First-principles data

tetradymite-type Bi2Se2Te, point defect Ru_{Bi}, substitution level 1/14; r2SCAN+rVV10 (remark: doubtful); largest on-site spin moment: 0.559 Bohr magnetons
Ni2GeO4 in Fd-3m; LDA; largest on-site spin moment: 1.527 Bohr magnetons; vs experiment: ordered moment 2.2 μB (cubic, for Ni, 4.2 K)
copper platinum fluoride CuPtF6 in P-1; r2SCAN; largest on-site spin moment: 0.781 Bohr magnetons
magnesium scandium manganese oxide MgSc2MnO6 in R-3, (11-20) facet, thickness t = 10.5 Å; LDA; largest on-site spin moment: 2.862 Bohr magnetons
V-Mn-Al compound VMnAl2 in F-43m, (110) facet, thickness t = 4.1 Å; r2SCAN+rVV10 (remark: doubtful); largest on-site spin moment: 3.879 Bohr magnetons
manganese palladium oxide MnPd2O6 in P-31m, 2D sheet, 2L; LDA; largest on-site spin moment: 2.625 Bohr magnetons
sodium chromium oxide NaCr3O8 in C2/m; LDA; largest on-site spin moment: 2.670 Bohr magnetons
FeAlO4 in I41md, (110) surface, 8.7 Å film; r2SCAN (remark: not the ground state); largest on-site spin moment: 2.383 Bohr magnetons
rubidium chromium selenide RbCrSe2 in P-3m1, (11-20) facet, thickness t = 7.6 Å; HSEsol; largest on-site spin moment: 3.285 Bohr magnetons
Cd2CuP2O8 in P-1; r2SCAN+D3(BJ)-ATM; largest on-site spin moment: 0.704 Bohr magnetons
2H-SiC in P63mc, Re substituting for Si, 1 in 36; r2SCAN (remark: doubtful); largest on-site spin moment: 0.523 Bohr magnetons
tetragonal rutile VO2, (110) facet, thickness t = 12.8 Å; HSE12s; largest on-site spin moment: 0.901 Bohr magnetons
manganese tungsten oxide MnWO4 in Cmcm; WC (remark: not the ground state); largest on-site spin moment: 4.370 Bohr magnetons; vs experiment: MnWO4 (P2/c): ordered moment 4.42 μB (for Mn)
barium ruthenium iron oxide Ba2RuFeO6 in Fm-3m, point defect Ir_{Fe}, substitution level 1/4; WC (remark: not the ground state; doubtful); largest on-site spin moment: 3.556 Bohr magnetons
Ga2AlAsSe3 in Cm, point defect Hg_{Al}, substitution level 1/6; TM (remark: doubtful: the run may have ended in a false, metastable or unconverged electronic or spin state); largest on-site spin moment: 0.112 Bohr magnetons
barium tantalum oxide BaTa2O6 in C2/m, point defect Mo_{Ta}, substitution level 1/12; HSE06 (remark: doubtful: two programs disagree under PBEsol); largest on-site spin moment: 0.503 Bohr magnetons
cesium nickel bromide CsNiBr3 in P63/mmc, (11-20) facet, thickness t = 14.8 Å; r2SCAN+rVV10; largest on-site spin moment: 1.558 Bohr magnetons
gadolinium oxide Gd2O3, slab model of the (11-20) surface, film thickness ~7 Å; MVS; largest on-site spin moment: 6.762 Bohr magnetons
gadolinium oxide GdO2 in C2/m; rMS-RPBEl; largest on-site spin moment: 6.808 Bohr magnetons
gallium tantalum oxide GaTaO4 in I41md, point defect W_{Ta}, substitution level 1/8; PBEsol (remark: doubtful: the result may have an error that comes from the set-up or the analysis); largest on-site spin moment: 0.424 Bohr magnetons
manganese sulfide MnS2 in R-3m, 2D sheet, 2L; HSE06; largest on-site spin moment: 3.340 Bohr magnetons
V3PO7, slab model of the (11-20) surface, thickness: approx. 8 Å, indexing: ordered cell, substitution: Ti for outermost V; r2SCAN; largest on-site spin moment: 2.537 Bohr magnetons
HMnCl3 in P-1, 2D sheet, 1L; SOGGA (remark: not the ground state); largest on-site spin moment: 4.438 Bohr magnetons
magnesium molybdenum fluoride MgMoF6 in C2/m; LDA; largest on-site spin moment: 1.025 Bohr magnetons